Within LDA, HgLiRbKF6 (F-43m, no. 216) is found to have a transverse elastic wave velocity in the polycrystal of 2.223 km s⁻¹ and a Debye characteristic temperature from elastic data of 308.6 K. Ga2AgNaSe4 (I-4, no. 82) was studied in r²SCAN, where its transverse elastic wave velocity in the polycrystal equals 1.622 km s⁻¹ and its Debye characteristic temperature from elastic data equals 184.4 K. HgZn3SSeTe2 (Fmm2, no. 42) was studied in Stillinger-Weber (force field), where its transverse elastic wave velocity in the polycrystal equals 2.063 km s⁻¹ and its Debye characteristic temperature from elastic data equals 232.4 K. Within PBEsol, NbTaSc2O8 (Immm, no. 71) is found to have a transverse elastic wave velocity in the polycrystal of 4.037 km s⁻¹ and a Debye characteristic temperature from elastic data of 589.5 K. Within PBEsol, Sr4Te3Se5 (P1, no. 1) is found to have a transverse elastic wave velocity in the polycrystal of 1.671 km s⁻¹ and a Debye characteristic temperature from elastic data of 178.2 K. RbCdInI4Br2 (C2) was studied in MACE-MPA-0+D3(BJ) (machine-learned potential), where its transverse elastic wave velocity in the polycrystal equals 0.958 km s⁻¹ and its Debye characteristic temperature from elastic data equals 93.57 K. Within SevenNet-l3i5 (machine-learned potential), V2Fe3NiZn6 (I4mm) is found to have a transverse elastic wave velocity in the polycrystal of 2.407 km s⁻¹ and a Debye characteristic temperature from elastic data of 343.9 K. Within PET-OMat-S (machine-learned potential), TlV3Nb2 (Amm2, no. 38) is found to have a transverse elastic wave velocity in the polycrystal of 2.179 km s⁻¹ and a Debye characteristic temperature from elastic data of 285.8 K. Ga4Ni2ScLu (Amm2, no. 38) was studied in PET-OMat-S (machine-learned potential), where its transverse elastic wave velocity in the polycrystal equals 2.596 km s⁻¹ and its Debye characteristic temperature from elastic data equals 340.2 K. Co2Rh7 (P-31m, no. 162) was studied in PBEsol (remark: not the ground state), where its transverse elastic wave velocity in the polycrystal equals 3.574 km s⁻¹ and its Debye characteristic temperature from elastic data equals 503.8 K. Si4GeCSn2 (Pm, no. 6) was studied in PET-OMat-S (machine-learned potential), where its transverse elastic wave velocity in the polycrystal equals 2.871 km s⁻¹ and its Debye characteristic temperature from elastic data equals 343.9 K. Lu4PdAuCu2 (Pm) was studied in r²SCAN, where its transverse elastic wave velocity in the polycrystal equals 1.648 km s⁻¹ and its Debye characteristic temperature from elastic data equals 200.7 K. Within PET-MAD-S 1.6 (machine-learned potential), PbCd3Se3S (Cm) is found to have a transverse elastic wave velocity in the polycrystal of 1.364 km s⁻¹ and a Debye characteristic temperature from elastic data of 148.9 K. Within PBEsol, HfK2H4F2 (Amm2, no. 38) is found to have a transverse elastic wave velocity in the polycrystal of 2.556 km s⁻¹ and a Debye characteristic temperature from elastic data of 364.1 K. Ni2PtPdHf4Si4 (Pm, no. 6) was studied in HSE06, where its transverse elastic wave velocity in the polycrystal equals 2.855 km s⁻¹ and its Debye characteristic temperature from elastic data equals 367.1 K. Within r²SCAN, HfZnCuLiS4 (P222, no. 16) is found to have a transverse elastic wave velocity in the polycrystal of 2.095 km s⁻¹ and a Debye characteristic temperature from elastic data of 256.5 K. Within r²SCAN, Mn2VZrHf2Si4 (Cm, no. 8) is found to have a transverse elastic wave velocity in the polycrystal of 3.562 km s⁻¹ and a Debye characteristic temperature from elastic data of 475.4 K. Within MACE-MPA-0 (machine-learned potential), NaLi2Sc6Nb3N12 (Fmm2) is found to have a transverse elastic wave velocity in the polycrystal of 4.915 km s⁻¹ and a Debye characteristic temperature from elastic data of 722.2 K. Within PBEsol, AgCuNaPS4 (I-4, no. 82) is found to have a transverse elastic wave velocity in the polycrystal of 2.062 km s⁻¹, a Debye characteristic temperature from elastic data of 255.6 K and an orientationally averaged effective hole mass (harmonic average) of 0.786 m_0. SnCu2Te2S (Cc, no. 9) was studied in SevenNet-0 (machine-learned potential), where its transverse elastic wave velocity in the polycrystal equals 1.309 km s⁻¹ and its Debye characteristic temperature from elastic data equals 148.6 K. Within PET-MAD-S 1.6 (machine-learned potential), W7Ta (P-4m2, no. 115) is found to have a transverse elastic wave velocity in the polycrystal of 2.546 km s⁻¹ and a Debye characteristic temperature from elastic data of 332.3 K. Within PET-OMAD-S (machine-learned potential), WTiZrSi2 (Cmmm, no. 65) is found to have a transverse elastic wave velocity in the polycrystal of 3.603 km s⁻¹ and a Debye characteristic temperature from elastic data of 476.7 K. Mo3As2P (R32, no. 155) was studied in SevenNet-l3i5 (machine-learned potential), where its transverse elastic wave velocity in the polycrystal equals 2.707 km s⁻¹ and its Debye characteristic temperature from elastic data equals 359.9 K. Within PET-OMat-S (machine-learned potential), Ga7AlP4As4 (P-1, no. 2) is found to have a transverse elastic wave velocity in the polycrystal of 1.667 km s⁻¹ and a Debye characteristic temperature from elastic data of 212.8 K.